compound  space group  case  theory  remark  result
HfSiO4  I41/amd  F on O's site next to a vacancy of O, charge -2, spin 1/2, about Cs symmetry, nucleus: Si with 2 O at 1.75 Å and 1 Hf at 2.51 Å, 2.51 Å from the atom with the most spin  r²SCAN on HSE06 geometries  -  ∫(ρ↑ − ρ↓) dV over the atom's Voronoi cell 0.244 electrons
In-Ga-Zn oxide (amorphous, 2:1:3 metal atomic ratio)  -  O atom (bonded to 2 In and 2 Zn; 3.91 Å from the defect) at interstitial H (charge -1; as a hydroxyl; nearest metals Zn at 2.2 Å, In at 2.4 Å, In at 2.6 Å, Zn at 2.7 Å and Zn at 2.8 Å)  LAK on r²SCAN geometries  such values missed their lab check; a learned potential made the glass; it may ionize in a larger cell; metals trap two of the electrons, and in HSE06 such forms are almost never as stable as charge +1  ¹⁷O quadrupolar coupling constant C_Q 2.49 MHz
the reaction Cu(acac)2(g) + 2/3 NH3(g) → Cu(s) + 2 CH3CCH(g) + 2 CH2CO(g) + 1/3 N2(g) + 2 H2O(g)  -  acac: acetylacetonate  optB88-vdW//rev-vdW-DF2  this method missed its lab check, putting depositions too far uphill  electronic contribution to the reaction energy 6.10 eV; reaction free energy ΔG(T = 200 °C, pi = 1 bar for each gas) 1.90 eV; reaction free energy ΔG(T = 300 °C, pi = 1 bar for each gas) 1.13 eV; reaction free energy ΔG(T = 400 °C, pi = 1 bar for each gas) 0.36 eV
beta-Ga2O3  C2/m  Cd_Ga defect, 6-fold O-coordinated Ga site, mean distance 2.00 Å, total magnetic moment 2 μB for q = +1 and 1 μB for q = 0  HISS  such barriers missed their lab check, and real ones can be far lower  Marcus activation energy for electron capture by the defect in charge state +1 1.91 eV
amorphous In-Ga-Zn oxide (In:Ga:Zn = 3:2:1)  -  O atom (bonded to 3 In and 1 Zn; 3.65 Å from the defect) at interstitial H (charge +1; as a hydroxyl; nearest metals In at 2.6 Å, In at 2.6 Å, Ga at 2.6 Å, Ga at 2.7 Å and In at 3.0 Å)  LAK on r²SCAN geometries  such values missed their lab check; a learned potential made the glass  ¹⁷O quadrupolar coupling constant C_Q -1.40 MHz
anatase TiO2  -  Mn_Ti defect, μ_tot(q = +1) = 2 μB, μ_tot(q = 0) = 3 μB  HISS + one-dimensional multiphonon theory with HSE06 coupling  the same atoms are lower as another defect; the spin is unsure; may be a broken-symmetry spin state; the host also self-traps holes; such values missed their lab check badly, and real capture can be far faster  direct multiphonon hole capture cross-section at 300 K, charge state 0 6.7e-15 cm²
ordered Hf0.5Zr0.5O2  Pc  C_O defect, O position, neighbour shell 1 Hf + 2 Zr averaging 2.11 Å, spin moment 1 μB at q = +1, 0 μB at q = 0, metastable at q = +1  HISS  one charge is never the lowest (negative U); such values missed their lab check  emission FWHM at 0 K for electron capture in charge state +1 0.52 eV
elementary step MoF6* → MoF5* + F* on CH3-covered Mo(321) with 5.4 preadsorbed CH3 per nm²  -  cell cross-section 1.11 nm^2  harmonic transition-state theory on optB88-vdW//rev-vdW-DF2  the same calculation in rev-vdW-DF2 missed its lab check on clean surfaces' barriers; may be too fast, as any rise to the separated fragments isn't counted; further bonds break past the saddle  log10(reaction probability per collision from the gas) at 300 °C, site blocking by the layer ignored 0.0
α-cristobalite SiO2(101) with 4.9 single silanols per nm²  -  O atom (in C9H24N3O3Zr; bonded to O and C; accepting 2 H bonds from O) of the adsorbed product of the step O-Zr(NEtMe)3* + O3 → O-Zr(NEtMe)2(NMeCHMe-OOOH)* (earlier: Zr(NEtMe)4 binds at O-H and loses NEtMe as HNEtMe), coverage 0.61 per nm²  HSE06 ΔSCF on r²SCAN+rVV10 geometries  its lab check passed, but had no case like this; the product may have lower forms; less sure, as electrons probably drifted into a level that the hole pulls down  O 1s binding energy (referenced to the vacuum level of the adsorbate-free surface, calibrated to one measured line) 538.62 eV; O 1s chemical shift referenced to the substrate's own O 1s line 0.67 eV
β-Si3N4(0001) with 6.0 NH2 and 6.0 NH per nm²  -  band of the symmetric C-H stretch of CH3 bonded to N (3 modes per cell) at the reacting site before the step N-Hf(NH2)(NMe2)2* + NH3 → N-Hf(NH2)2(NMe2)* + HNMe2 (earlier: Hf(NMe2)4 binds at N-H and loses NMe2 as HNMe2, then NH3 replaces the grafted group's NMe2 with NH2, releasing HNMe2), 1.5 nm² cell  rev-vdW-DF2  -  average bond length for the stretching mode 1.113 Å
reaction Co(iPr-amd)2* → Co(CH3CH(CH3)NC(CH2)NCH(CH3)CH3)(iPr-amd)* + H* on Si-terminated CoSi2(111) precovered with 4.0 CH3 per nm²  -  1.49 nm² cell, iPr-amd: N,N'-diisopropylacetamidinate  r²SCAN+rVV10//rev-vdW-DF2  the same calculation in rev-vdW-DF2 missed its lab check on clean surfaces' barriers; may be bound too weakly, as this method favours another spin  activation barrier relative to the adsorbed reactant 1.48 eV; transition-state energy relative to the gas-phase reactant 0.55 eV
interstitial H near the interface of Al2O3 on Al0.25Ga0.75N(0001)  -  5.0 Å into the Al0.25Ga0.75N from interface 2, the N face, (000-1), of Al0.25Ga0.75N against Al2O3, bonded to 1 N at charge +1, bonded to 1 Al + 2 Ga at charge -1  DFT-r2SCAN  one site in one model; shallow levels aren't counted  stable charge state at the VBM of Al0.25Ga0.75N 1 e; thermodynamically stable charge state at EF = E_CBM in Al0.25Ga0.75N -1 e
tantalum nitride TaN  P-62m  W_Ta defect, energetically preferred site among the inequivalent ones  PBEsol on r²SCAN geometries  not checked against measurements; may not be converged with the cell's size  defect formation energy of dissolved W, chemical potentials fixed by bulk W and bulk Ta 1.84 eV
hexagonal La2O3  P-3m1  Ge_La-N_O associate, charge 0, on the O site with 4 La at 2.37 to 2.45 Å, atom: O with 1 Ge at 1.81 Å and 3 La at 2.57 to 2.71 Å, 1.8 Å from the defect  PBEsol ΔSCF on r²SCAN geometries  such values missed their lab check  O 1s core-level shift relative to the same site in the perfect crystal 0.74 eV; O 1s core-level binding energy shift relative to the average over O sites in the perfect crystal 0.87 eV
the gas-phase ligand exchange SiH2I2 + Al(C2H5)3 → SiH2ICH2CH3 + Al(C2H5)2I  -  -  transition-state theory with Eckart tunneling on ωB97M-V//ωB97X-D3(BJ)  not checked against measurements  log10 of the per-collision reaction probability at 100 °C in the high-pressure limit -14.5; log10 of the per-collision reaction probability at 200 °C in the high-pressure limit -12.9; log10 of the per-collision reaction probability at 300 °C in the high-pressure limit -11.8; log10 of the per-collision reaction probability at 400 °C in the high-pressure limit -11.0
molybdenum silicide MoSi2  I4/mmm  Cl bound to the Mo vacancy, Mo vacancy creation plus Cl insertion beside 5 Si, chemical potentials set by Cl2 gas and pure molybdenum  PBEsol on rescaled r²SCAN geometries  not checked against measurements; vacancy energies converge slowly with the cell's size in this crystal  solution energy without ZPE correction 5.88 eV; solution energy including r2SCAN zero-point energy 5.91 eV
wet-etch step in which liquid water breaks the Si-C bond of Si(OH)3-CH2Si(OH)3 (cluster model for SiC or SiCO)  -  associative reaction in pure water with 3 more waters included explicitly  LC-ωPBE-D3(BJ)/SMD//B3LYP-D4  this method missed its lab check; the change with temperature is unreliable  common logarithm of the transition-state theory (TST) rate per bond per second in pure water at 80 °C -15.5; common logarithm of the transition-state theory (TST) rate per bond per second in pure water at 160 °C -12.1
loss of one H atom from adsorbed CH3N(CH2)CH2CH2N to the surface, forming CH2N(CH2)CH2CH2N* and H*, on Al-terminated Ni2Al3(10-11)  -  -  harmonic transition-state theory on RPBE//rev-vdW-DF2  -  log10 k_fwd (s⁻¹) at 200 °C -3.9; log10 k_fwd (s⁻¹) at 300 °C -1.0; log10 k_fwd (s⁻¹) at 400 °C 1.1; common logarithm of the rate constant of the back reaction in s⁻¹ per site, at 300 °C and unit coverages -2.9
m-ZrO2  -  Si_Zr-Y_Zr associate, charge -1, C1 symmetry, atom: the defect's Si, with 4 O as neighbours  DFT-r2SCAN  -  ωE (stiffest axis, all other atoms clamped) 673 cm⁻¹; Einstein wavenumber along the intermediate principal axis (all other atoms fixed) 632 cm⁻¹; lowest vibrational wavenumber from the single-atom partial Hessian (all other atoms frozen) 528 cm⁻¹
intermediate formed when In(C2H5)2F undergoes gas-phase ligand exchange with Zn(C2H5)2 to yield In(C2H5)3 and Zn(C2H5)F  -  singlet state, after bond formation but before bond cleavage  r²SCAN-D4//ωB97X-D3(BJ)  not checked against measurements  enthalpy change from the free reactants at 298 K -80.7 kJ mol⁻¹
intermetallic Pd2Al3  P-3m1  freestanding 0.44-nm-diameter nanowire oriented along the [0001] direction, Al3Pd2 per period, 5 atoms in total  PBEsol on rescaled r²SCAN geometries  -  density of states at the Fermi level 0.305 states/(eV atom)
SiO2 on Si(110)  -  Si dangling bond (backed by two O and one Si) with added Cl (charge 0; 1.8 Å into the amorphous SiO2 from the interface; nearest its centre are Cl at 1.0 Å, Si at 1.0 Å and O at 2.1 Å) in a stack  PBEsol on HSE06 geometries  atoms' shifts narrowly missed their lab check; one small model of the interface  initial-state O 1s binding energy shift due to the defect, for a single atom 3.4 Å from the defect centre -0.12 eV; initial-state Si 2p binding energy shift due to the defect, for a single atom 3.5 Å from the defect centre 0.01 eV; defect-induced chemical shift of the oxygen 1s binding energy (initial state, one atom, lower-valued of 2 environments at 3.7 Å from the defect centre) -0.13 eV; defect-induced O 1s core-level binding energy shift (initial-state approximation, single atom at 3.7 Å from the defect centre, higher-valued of 2 groups there) 0.09 eV; initial-state Si 2p binding energy shift due to the defect, for a single atom 3.7 Å from the defect centre 0.06 eV; defect-induced chemical shift of the silicon 2p binding energy (initial state, one atom, lower-valued of 2 environments at 3.9 Å from the defect centre) -0.02 eV
Si2CN4  Aea2  Pt_C defect  G0W0@r²SCAN + r²SCAN relaxation energies  spin-orbit coupling matters here, and is left out; less sure for a partly filled d or f shell; the host's gap may be too narrow; not converged with the cell's size; not checked against measurements  acceptor level (0/-) above Ev 3.71 eV
Pt(MeCp)Me3 adsorbed on bare RuAl(110)  -  molecular adsorption, coverage 1.00 nm⁻²  r²SCAN+rVV10  this method missed its lab check; partly dissociated, with a bond stretched by over 18%; at best metastable, as a reacted form is lower in r2SCAN+rVV10  adsorption energy (negative if bound) -2.79 eV
intermetallic NiAl  Pm-3m  constant hydrostatic P = 8 GPa, tension ∥ [100], other σij relaxed, σ and ε referenced to the state under P alone  DFT-r2SCAN  past the first instability in r2SCAN  true stress σ at a tensile strain of 37.5% 34.4 GPa
zirconium boride ZrB2  P6/mmm  Ag_i migration  DFT-r2SCAN  -  Bader charge on Ag at the saddle point -0.50 e; magnetic moment of Ag at the transition state 0 μB; V_rel (saddle point) 26.9 Å³; nearest silver-boron distance at the transition state 1.93 Å; nearest silver-zirconium distance at the transition state 2.23 Å
p(2×2) asymmetric-dimer reconstruction of clean Ge(100)  -  C atom (bonded to H and 2 C; one of 3 alike) of intact adsorbed pyridine, 0.78 nm⁻² coverage  PBEsol ΔSCF on r²SCAN+rVV10 geometries  not checked against measurements; less sure, as electrons probably drifted into a level that the hole pulls down  core-level C 1s binding-energy shift relative to C bonded to H and 2 C in gaseous pyridine, a mean over 3 such atoms -0.61 eV
amorphous GaZnO_x (Ga/Zn = 1/5)  -  Zn atom (bonded to 4 O; 3.88 Å from the defect) at an O vacancy (charge 0; the missing O was bonded to 1 Ga and 2 Zn; nearest metals Ga at 1.5 Å, Zn at 1.5 Å, Zn at 1.8 Å, Ga at 3.1 Å and Zn at 3.2 Å)  DFT-r2SCAN  not checked against measurements; a learned potential made the glass; with the core hole its sign may differ  initial-state zinc 1s core-electron binding energy minus its mean value in the film without defects -0.28 eV; initial-state ΔBE(Zn 1s) vs. the same atom without the defect 0.05 eV
zircon-type ZrSiO4  -  Ta_i defect  DFT-r2SCAN  the spin is unsure; a lower state may be missing  number of unpaired electrons in the +5 charge state 0.0; number of unpaired electrons in the +4 charge state 1; number of unpaired electrons in the +2 charge state 1; number of unpaired electrons in the 0 charge state 1; number of unpaired electrons in the -1 charge state 0.0; number of unpaired electrons in the -2 charge state 1
reaction Ru(cyclo[C(C(CH3)2)CHCHC(CH3)CHCH])(chd)* → Ru(chd)* + cyclo[C(C(CH3)2)CHCHC(CH3)CHCH]* on Ru(10-11)  -  chd: 1,3-cyclohexadiene  RPBE//rev-vdW-DF2  this method puts whole depositions too far uphill; an adsorbate's ring lies on the surface, and has nearly left its metal  reaction energy relative to isolated adsorbed species, without coadsorbate interactions -0.79 eV
intermetallic Ru2Al3  I4/mmm  freestanding 0.63-nm-diameter nanowire oriented along the [100] direction, 7-atom Al4Ru3 repeat unit, axial transport at 300 K  RPBE on rescaled r²SCAN geometries  not checked against measurements; its moments gain little, and may vanish with more k-points  ballistic conductance Gb 3.53 G₀; conductance per unit cross-section in the ballistic limit 0.866 ×10¹⁵ S/m²; ballistic conductance per area normalized to the bulk value 1.81; conductivity relative to bulk at the same constant relaxation time 0.899; ratio of majority-spin to total ballistic conductance 40 %
first intermediate in the aqueous cleavage of the Si-H bond of SiF3-H by NH2O⁻  -  3 further explicit waters, etchant at 1 mol/L, associative path; at this point: adduct  ωB97M-V/SMD//B3LYP-D4  -  Si-H WBO (bond to leaving group) 0.82; charge of the central Si in Knizia's intrinsic atomic orbital scheme 1.75 e; IAO charge q(H) of the leaving atom -0.25 e; WBI(Si–O, new bond) 0.68